Computed values

PBEsol gives the band of the bend of CH bonded to two C (mixed with the bend of CH bonded to two C and Ru; one mode per cell) at the reacting site before the step C5H5* + H* → CpH (earlier: CpH dissociates at a bond to H) on pristine Ru(0001) slab (cell covering 1.0 square nanometres) (remark: not checked against measurements) an infrared intensity (per cell, field normal to the surface) of 0.2 km/mol.
harmonic transition-state theory on rev-vdW-DF2 predicts that the reaction SiH3CH3* → SiH2CH3* + H* on Si-terminated NbSi2(10-12) precovered with 6.5 Br per nm² (1.53 nm² cell) (remark: this method missed its lab check on clean surfaces' barriers; the surface itself rearranges; an adsorbed state may be short-lived) has a log10 of the forward rate constant in s⁻¹ (200 °C) of 5.1, a log10 of the forward rate constant in s⁻¹ (300 °C) of 6.1 and a log10 of the forward rate constant in s⁻¹ (400 °C) of 6.8.
LAK on r2SCAN geometries predicts that an In atom (bonded to 5 O; 2.95 Å from the defect) at interstitial H (charge +1; as a hydroxyl; nearest metals Zn at 2.3 Å, Zn at 2.3 Å, Zn at 2.6 Å, Zn at 2.9 Å and In at 3.0 Å) in amorphous oxide of In and Zn in the atomic ratio 1:1 (remark: such values missed their lab check, which had only other elements; a learned potential made the glass; the sign means little, as η is near 1) has a quadrupole coupling C_Q of ¹¹⁵In of 179 MHz.
r2SCAN with HSE06 band edges gives an interstitial Cl atom (Cl$_{i}$) in ferroelectric LiNbO$_{3}$ (growth conditions chosen to minimise the dopant's formation energy, Cl chemical potential -1.2 eV referenced to the element) (remark: a lower state may be missing; the guest may have taken a host atom's site; an unsure finite-size correction; not checked against measurements) a formation energy with Fermi level at valence band top (charge +5) of -4.53 eV.
r²SCAN gives Ge on Al's site next to Y on Al's site in α-Al2O3 in R-3c (charge -1) (remark: such values missed their lab check) an initial-state O 1s binding-energy shift from the perfect crystal (one atom 1.2 Å from the defect's centre) of -0.89 eV, an initial-state O 1s binding-energy shift from the perfect crystal (one atom 2.0 Å from the defect's centre) of -0.77 eV, an initial-state O 1s binding-energy shift from the perfect crystal (one atom 2.1 Å from the defect's centre) of -0.60 eV, an initial-state O 1s binding-energy shift from the perfect crystal (one atom 2.6 Å from the defect's centre) of -0.65 eV, an initial-state O 1s binding-energy shift from the perfect crystal (mean over 2 atoms 2.9 Å from the defect's centre, the lower in value of 2 sorts there) of -0.85 eV and an initial-state O 1s binding-energy shift from the perfect crystal (one atom 2.9 Å from the defect's centre, the higher in value of 2 sorts there) of -0.69 eV.
harmonic transition-state theory on rev-vdW-DF2 gives Al(iPr-amd)Cl2* → AlCl2* + iPr-amd* on Al/Ni-terminated NiAl(110) (iPr-amd: N,N'-diisopropylacetamidinate) (remark: this method missed its lab check on barriers) a log10 of the reaction probability per collision from the gas (300 °C) of -0.9.
HSE06 gives a-SnO$_{2}$:H_i (mean over sites, Fermi level at the conduction band minimum, against ½H$_{2}$) (remark: a learned potential made the glass; not checked against measurements; some of its traps are shallow in r2SCAN, and may ionise in a larger cell) a formation energy (charge -1) of 0.20 eV.
r²SCAN gives vacancy-assisted K migration in Ti$_{2}$AlN in P6$_{3}$/mmc (replacing aluminum, with an aluminum-site vacancy as its partner) (remark: this method missed its lab check; diffusion in real samples may be far faster) an activation energy of diffusion with equilibrium vacancies (against bulk Al) of 3.63 eV.
optB86b-vdW on r2SCAN geometries gives vacancy-assisted Ir migration in Ti$_{5}$Si$_{3}$ in P6$_{3}$/mcm (replacing titanium, with a titanium-site vacancy as its partner) (remark: the same calculation in r2SCAN missed its lab check) an activation energy of diffusion at a fixed vacancy concentration of 2.62 eV.
rev-vdW-DF2 gives SiBr3CH3 adsorbed on Si-terminated Mo5Si3(110) (remark: an adsorbed state has a lower form, perhaps behind a barrier) a C-H bond length within the adsorbate of 1.10 Å, a C-Si bond length within the adsorbate of 1.86 Å and a Si-Br bond length within the adsorbate of 2.23 Å.
r2SCAN on r2SCAN+rVV10 geometries gives the reaction Si-C + CH3OH → Si-OCH3 + H-C of one molecule with one Si-C bond in hydrogen-free silicon oxycarbide glass with 9 atomic percent carbon (simulated as Si$_{42}$C$_{10}$O$_{64}$) (lowest located in a site search for this bond type) (remark: the same calculation in r2SCAN+rVV10 missed its lab check on reaction energies; the glass is a bond-switching model) a reaction energy (from the free gas and the empty glass, negative if favourable) of -2.51 eV.
RPBE ΔSCF on r2SCAN+rVV10 geometries predicts that a surface Ni atom (bonded to 4 Si, and to I and Hf of the adsorbate; 0.3 Å above the adsorbate-free surface's top heavy atom) beside intact adsorbed HfI4 on clean (010) face of orthorhombic NiSi (Pnma, shortest axis b) (areal coverage of 0.89 per square nanometer) (remark: its lab check passed, but had no case like this; the thin slab distorts; the surface is metastable, as it has a lower form; partly dissociated, with a bond stretched by over 18%; its calibration, in a metal, may not carry over; at best metastable, as a reacted form is lower) has a core-level Ni 2p3/2 binding energy (from the Fermi level, calibrated to one measured line) of 853.07 eV.
r²SCAN gives interstitial O next to interstitial O in InGaZnO4 in P2/m (with its cations ordered, net spin 1 μB at charge -1 and 0 μB at charge -2) (remark: one charge is never the lowest (negative U); the pair isn't bound at some charges; such barriers missed their lab check, and real ones can be far lower) a classical capture barrier from the configuration-coordinate curves (electron capture at charge -1) of 0.06 eV, a Marcus capture barrier (electron capture at charge -1) of 0.03 eV and a Marcus capture barrier (hole capture at charge -2) of 0.03 eV.
r2SCAN+rVV10 predicts that the reaction La-O + NH3 → La-NH2 + H-O of one molecule with one La-O bond in La$_{2}$Hf$_{2}$O$_{7}$ (amorphous) (for one 2.57 Å La–O linkage taken as typical, its attacked La having 6 bonds to O and its outgoing O bridging 4 La at 97°, 98° and 146° to the linkage) (remark: a learned potential made the glass; other bonds change too; the attacked bond doesn't fully break; a higher saddle may lie on the way) has a zero-point correction to the transition-state energy (relative to the free gas and the empty glass) of 0.04 eV.
rev-vdW-DF2 predicts that an adsorbed H atom on the Al-terminated Al$_{3}$Ti(110) surface precovered with 8.6 I atoms/nm² (1.4 nm² of surface per periodic cell) (remark: this method missed its lab check on clean surfaces; the surface itself rearranges; the layer rearranges into a lower form than its reference; an adsorbed state may be short-lived; the search may have missed a lower arrangement of the layer; may include a further rebuilding of the surface) has a formation energy (against H2(g)) of -0.26 eV and a change in adsorption energy from the clean surface (positive if weaker) of -0.11 eV.
HSE06 predicts that Al-on-Hf substitutional defect near the amorphous HfO$_{2}$/amorphous Al$_{2}$O$_{3}$ heterointerface (within a-HfO$_{2}$, 5.5 Å beyond interface 2, first shell of 6 O) (remark: one site in one model; shallow levels aren't counted) has a stable charge with the Fermi level at the VBM of amorphous HfO2 of 1 e and a stable charge with the Fermi level at the CBM of amorphous HfO2 of -1 e.
r2SCAN+rVV10 gives a 3-atom In cluster on bare rutile TiO2(110) (lowest form found, unreacted with the surface) (remark: this method missed its lab check; depends on the slab's thickness) a binding energy per atom against isolated adatoms (positive if bound) of -0.25 eV, an energy to detach one atom as an isolated adatom of -0.40 eV and a binding energy per atom against free atoms (positive if bound) of 2.47 eV.
r²SCAN gives interstitial O in HfZrO4 in Pc (net spin 0 μB at charge 0 and 1 μB at charge -1) (remark: a lower electronic state was found; one charge is never the lowest (negative U); the host also self-traps holes; such barriers missed their lab check, and real ones can be far lower) a classical capture barrier from the configuration-coordinate curves (hole capture at charge -1) of 0.02 eV.
HSE06 predicts that Hf on Mo's site beside O on S's site in free-standing monolayer 2H-MoS2 (remark: not checked against measurements) has a binding energy (positive if they attract) (between neutral defects) of 0.58 eV.
ωB97M-V//ωB97X-D3(BJ) gives the gas-phase dissociative ionization e⁻ + AsMe2(tBu) → AsMe(tBu)⁺ + CH3 + 2 e⁻ (remark: not checked against measurements) a thermochemical threshold energy at 0 K of 10.03 eV.
rev-vdW-DF2//r2SCAN+rVV10 gives the etch step F2(g) → F (on 1 O) + F (on 1 W) (F2 breaking its F-F bond) on bare (001) surface of monoclinic WO$_{3}$ (simulation cell with a 1.08 nm² cross-section parallel to the surface) (remark: not checked against measurements; a lower path may exist) an activation barrier (from the adsorbed state) of -0.01 eV, a transition-state energy (relative to the separated reactants) of -0.22 eV, a reverse barrier of 1.11 eV and an overall barrier (largest rise from any state to a later one) of 0.00 eV.
DD-RSH-CAM gives substitutional Pt on the Ce site (Pt$_{Ce}$) in cubic CeO$_{2}$ a distance from the Pt atom to its nearest neighbour, O (charge +6) of 1.92 Å, a displacement of the Pt atom from the lattice site (charge +6) of 0.54 Å, a distance from the Pt atom to its nearest neighbour, O (charge +2) of 1.94 Å, a displacement of the Pt atom from the lattice site (charge +2) of 0.25 Å, a distance from the Pt atom to its nearest neighbour, O (charge 0) of 2.07 Å and a displacement of the Pt atom from the lattice site (charge 0) of 0.00 Å.
r2SCAN+rVV10 predicts that Ta_5 cluster on β-Si$_{3}$N$_{4}$(10$\bar{1}$0) with 4.5 NH$_{2}$ and 4.5 NH groups per nm² (lowest-energy structure lying parallel to the surface) (remark: may include a change of the surface itself; the flat form may be barely stable, or a saddle; the flat form isn't level) has a shortest Ta-Ta distance within the cluster of 2.40 Å, a shortest distance to a surface H atom of 2.20 Å, a net Bader charge on the cluster of 0.33 e, a net Hirshfeld spin moment on the cluster of 2.6 μB and an adhesion energy against the free cluster frozen in this shape (positive if bound) of 3.59 eV.
HSE06-D3(BJ)//r2SCAN+rVV10 with a ωB97M-V cluster correction predicts that the etch step (*Ge)GeBr3 + H2O(g) → *GeH + GeBr3(OH)(g) (H2O breaking the last Ge-Ge back bond) on Ge(111) with a monolayer of H (one on each outermost Ge atom) (computational cell spanning 1.25 nm² in the surface plane) (remark: r2SCAN+rVV10 missed its lab check on barriers; a barrierless path may exist; a lower path may exist; its electronic state is in doubt) has an activation barrier (from the adsorbed state) of 2.58 eV, a transition-state energy (relative to the separated reactants) of 2.36 eV, a reverse barrier (from the adsorbed products) of 1.88 eV and an overall barrier (largest rise from any state to a later one, desorption included) of 2.58 eV.